formula; case; functional; remark; core-level Y 3d5/2 binding-energy shift (relative to the substrate's own line) [eV]; initial-state part of the Y 3d5/2 shift (relative to the substrate's own line) [eV]; final-state (screening) part of the Y 3d5/2 shift (relative to the substrate's own line) [eV]
hydroxylated (111)-oriented slab of bixbyite Y2O3 with 3.1 bridged OH groups per nm²; "surface Y atom (bonded to 6 O, and to Cl of the adsorbate; 1.4 Å below the adsorbate-free surface's top heavy atom) beside the adsorbed product of the step O-H* + TiCl4 → O-TiCl3* + HCl, surface coverage 0.52 nm⁻²"; r2SCAN ΔSCF on r2SCAN+rVV10 geometries; "its lab check passed, but had no case like this; the product may have lower forms; less sure for a transition metal in a compound"; 0.65; 0.68; -0.03